Computed values

crystal, space group, system, functional, remark, E_form [eV atom⁻¹], lab value
orthorhombic Pb₄SnSe₂Te₃, Imm2, -, PET-OMAD-S (machine-learned potential), -, -0.4, -
monoclinic Hf₅Au, C2/m, -, SG4, doubtful: it includes the strain energy of another functional's geometry, -0.1, -
orthorhombic silicon diselenide, C222₁, -, rVV10, -, -0.2, "SiSe2 (phase not stated): formation enthalpy = -177.6 kJ/mol (single crystal, 298.15 K, fluorine combustion calorimetry)"
cubic VMn₃, Pm3̄m, -, r2SCAN, -, 0.4, -
orthorhombic AgAlZr₂O₆, Pmm2, -, PBEsol, -, -2.6, -
hexagonal Ni₃AuSn₂, P6/mmm, P6/mmm atomic arrangement with 33% mixed pairs, PBEsol, -, -0.2, -
monoclinic KCN₅O₂, Cc, -, PBEsol, -, -0.3, -
orthorhombic Zr₂N₂Te, Immm, -, PBEsol, -, -1.5, -